Simulation summary

bare Co(0001), ordered monolayer of the phosphonic acid C12H24F3O3P (R-PO(OH)2 → RPO3H* + ½ H2, R = 12,12,12-trifluorododecyl), 4.76 molecules per nm², 1 per cell
functional: optB88-vdW on rev-vdW-DF2 geometries
remark: not checked against measurements; uncertain by about 0.2 μB
adsorption-induced change in the spin magnetic moment of the ferromagnetic slab: 0.0 μB per molecule

cubic diamond (carbon), substitutional aluminum dopant neighboring a substitutional sulfur dopant, in its lowest form at each charge
functional: DD-r²SCAN
lowest principal value of the elastic dipole tensor for q = +1, EF = E_VBM (positive = expansive): 34.4 eV
intermediate principal value of the force dipole tensor (elastic dipole, positive for dilation of the crystal) in the +1 charge state, EF at the valence band top: 56.0 eV
highest principal component of the elastic dipole tensor, P_max (charge state +1, Fermi level at the valence band maximum, positive for expansion of the host): 56.0 eV